{"formula": "FrLiZnPo2", "sg": "I-4m2", "xc": "SG4", "direction-averaged hole mass mh (harmonic mean) [m₀]": 0.186}
{"formula": "PbMn2Br6", "sg": "C2/m", "case": "atomically thin sheet, layer count 1", "xc": "HSE06+D3(BJ)", "remark": "doubtful", "direction-averaged hole mass mh (harmonic mean) [m₀]": 2.117}
{"formula": "strontium tellurate (SrTeO4)", "sg": "P2/c", "xc": "DFT (LDA)", "direction-averaged hole mass mh (harmonic mean) [m₀]": 2.538}
{"formula": "Sn2InSbTe5", "sg": "Cmc21", "xc": "rVV10", "direction-averaged hole mass mh (harmonic mean) [m₀]": 0.325}
{"formula": "In4AlP2As3", "sg": "Cm", "xc": "DFT-PBEsol", "direction-averaged hole mass mh (harmonic mean) [m₀]": 0.077, "Hill-averaged shear modulus GH [GPa]": 31.16, "isotropic Young's modulus in the Voigt–Reuss–Hill (VRH) scheme [GPa]": 80.29, "Poisson's ratio (Voigt–Reuss–Hill average)": 0.288, "theoretical Vickers hardness (Hv, empirical model) [GPa]": 4.706}
{"formula": "Pb2SnS2Se", "sg": "P-3m1", "xc": "r²SCAN+rVV10", "remark": "doubtful: the gap is so narrow that the bands may be inverted", "direction-averaged hole mass mh (harmonic mean) [m₀]": 0.087}
{"formula": "CsNaPo", "sg": "P4/nmm", "xc": "DFT-r2SCAN", "direction-averaged hole mass mh (harmonic mean) [m₀]": 0.846}
{"formula": "CdHgTe2", "sg": "P2_1/c", "case": "atomically thin sheet, 2 monolayers", "xc": "GAM", "direction-averaged hole mass mh (harmonic mean) [m₀]": 0.272}
{"formula": "HgO", "sg": "C2/c", "xc": "rev-vdW-DF2", "remark": "doubtful", "direction-averaged hole mass mh (harmonic mean) [m₀]": 1.088}
{"formula": "CdAl4Sb4S", "sg": "R3m", "xc": "mBEEF", "direction-averaged hole mass mh (harmonic mean) [m₀]": 0.248}
{"formula": "Cu2ZnSiS3Se", "sg": "Ama2", "xc": "DFT-PBEsol", "direction-averaged hole mass mh (harmonic mean) [m₀]": 0.413}
{"formula": "Cd4ZnSeTe4", "sg": "R3m", "xc": "DFT (LDA)", "direction-averaged hole mass mh (harmonic mean) [m₀]": 0.108}
{"formula": "Hf2ZrS4Se2", "sg": "Cm", "case": "sheet, 1 layer", "xc": "r²SCAN+D3(BJ)", "direction-averaged hole mass mh (harmonic mean) [m₀]": 0.240}
{"formula": "ScIn2N3", "sg": "P3m1", "xc": "AM05", "remark": "doubtful", "direction-averaged hole mass mh (harmonic mean) [m₀]": 0.691}
{"formula": "titanium trisulfide (TiS3)", "sg": "Cmcm", "case": "atomically thin sheet, 2 monolayers", "xc": "r²SCAN+D3(BJ)", "direction-averaged hole mass mh (harmonic mean) [m₀]": 0.493}
{"formula": "CsInVCl6", "sg": "P312", "xc": "DFT (LDA)", "remark": "not the ground state; doubtful", "direction-averaged hole mass mh (harmonic mean) [m₀]": 7.722}